Calculated properties

## Au3IrOF4 (space group P-1)
r²SCAN results
volume: 15.3 Å³/atom

## YCoGe (space group Pnma)
r²SCAN results
volume: 17.9 Å³/atom

## HfTiN (space group Cmmm)
r²SCAN results
volume: 13.8 Å³/atom

## As2PoSe2 (space group R-3m)
r²SCAN+D4 results
volume: 26.4 Å³/atom

## InSi3N5 (space group P21)
r²SCAN results
volume: 11.6 Å³/atom

## vanadium oxyhydroxide (space group Pna21)
r²SCAN results
volume: 8.2 Å³/atom

## Ba2Ca3O5 (space group C2/m)
r²SCAN+rVV10 results
volume: 16.2 Å³/atom

## HfGeF8 (space group P21/c)
r²SCAN+rVV10 results
volume: 14.7 Å³/atom